crystal, symmetry, method, remark, enthalpy of formation [eV/atom]
SbSe2, R-3m, PET-OMat-S (machine-learned potential), doubtful: it includes the strain energy of another functional's geometry, -0.14
Al5As3Sb2, Imm2, PET-MAD-S 1.6 (machine-learned potential), -, -0.45